amorphous InGaZnO4 with a low mass density of 5.24 g cm⁻³, O atom (bonded to 2 In and 1 Ga at 1.87 to 2.15 Å), no defects, quench #6 by LAK on r²SCAN geometries (remark: such values missed their lab check; a learned potential made the glass) -> nuclear quadrupole coupling constant C_Q of ¹⁷O 3.96 MHz